DFT results

According to DFT-r2SCAN, RhBaSi in P4/nmm has an E_f of -0.85 eV/atom.
According to PBEsol+DMFT at 600 K, Mn3Na2I8 in R-3m has a magnetic-ion contribution to the states at the poorer edge of that gap of 15 %.